1. O on N's site in a stack of monoclinic HfO2(001) between TiN(111) electrodes, 0.8 Å from the electrode's outer plane at interface 1, at a site bonded to 6 Ti, 6.3×10¹³ per cm²: PBEsol (remark: one site in one model; the defect moves or rebonds away from this site; the oxide holds a little charge at the Fermi level; only its sign was checked against measurements) shift of the electron barrier (positive if the effective work function rises) 0.06 eV
2. interstitial O in a stack of amorphous HfO₂ sandwiched between W(110) electrodes, with an excess of 6.2 O per nm², d = 1.3 Å from the electrode's outermost plane, interface 1, 8.8×10¹³ cm^-2: LAK (remark: one site in one model; includes a wider rearrangement of the stack; only its sign was checked against measurements) shift of the electron barrier (positive if the effective work function rises) -0.03 eV
3. Cl_O in an amorphous-HfO₂ stack with Ti₃AlC(001) electrodes on both sides, 1.9 Å from the outermost atomic plane of the electrode at interface 1, coordinated by 1 Al and 2 Hf, 7.2×10¹³ cm⁻²: r²SCAN (remark: one site in one model; includes a wider rearrangement of the stack; the oxide holds a little charge at the Fermi level; only its sign was checked against measurements) shift of the electron barrier (positive if the effective work function rises) -0.03 eV
4. N on O's site in a stack of amorphous ZrO2 between TiN(001) electrodes, 2.1 Å from the electrode's outer plane at interface 1, at a site bonded to 1 Ti + 3 Zr, 8.6×10¹³ per cm²: PBEsol (remark: one site in one model; includes another atom's leaving its site; includes a wider rearrangement of the stack; another form of the defect shifts it differently; the oxide holds a little charge at the Fermi level; only its sign was checked against measurements) shift of the electron barrier (positive if the effective work function rises) -0.12 eV
5. interstitial H in a stack of orthorhombic Hf0.5Zr0.5O2 between TiN(111) electrodes, d = 1.8 Å from the electrode's outermost plane, interface 2, 6.3×10¹³ cm^-2: HSE06 (remark: one site in one model; the oxide holds a little charge at the Fermi level; run without spin; only its sign was checked against measurements) shift of the electron barrier (positive if the effective work function rises) 0.06 eV
6. oxygen interstitial in an molybdenum(110)/amorphous Al₂O₃/molybdenum(110) stack, at interface 1, 3.8 Å from the electrode's outer plane, in amorphous Al₂O₃, 8.9×10¹³ per cm²: HSE06 (remark: one site in one model; includes another atom's leaving its site; includes a wider rearrangement of the stack; another form of the defect shifts it differently; only its sign was checked against measurements) shift of the electron barrier (positive if the effective work function rises) -0.02 eV